DFT results

Task: estimate the r2SCAN+rVV10 result for an unsupported (100) nanosheet comprising 5 cationic layers of m-HfO$_{2}$ (P21/c) (bare) (remark: not checked against measurements; the k-mesh can miss a band edge).
Answer: depth of the valence band maximum below the higher of the two surface vacuum levels 7.54 eV, ionization potential (IP) at the face with the lower vacuum level 7.29 eV, depth of the conduction band minimum below the higher of the two surface vacuum levels 3.31 eV, electron affinity E$_{ea}$ of the termination with the lower vacuum energy 3.05 eV and theoretical E$_{gap}$ (counting any surface states) 4.24 eV

Q: What does HSE06 on r2SCAN+rVV10 geometries give for a free-standing (011) film of 8 cation layers cut from polar orthorhombic (Pca21) Hf0.5Zr0.5O2 (polar axis c, Hf and Zr in alternate planes, with 1 × (O replaced by N on the positive face and H⁺ added on the negative face) per 37 Å² cell) (remark: this method missed its lab check; sensitive to the arrangement of H; the k-mesh can miss a band edge)?
A: The bulk-referenced ionization potential of the positively polarized surface is 7.10 eV and the IP (bulk VBM, P⁻ surface) is 6.77 eV.

Q: What does one-shot HSE06 on r2SCAN+rVV10 orbitals and geometries give for a freestanding ZrO$_{2}$ membrane with (011) faces and 8 cation layers, derived from the polar oIII polymorph (Pca2_1) (polar axis c, with 5 H2O taken up on each face per 38 Å² cell) (remark: this method missed its lab check; some molecules are loosely bound and turn easily; sensitive to the arrangement of H; the k-mesh can miss a band edge)?
A: The bulk-referenced ionization potential of the positively polarized surface is 5.98 eV and the IP (bulk VBM, P⁻ surface) is 8.05 eV.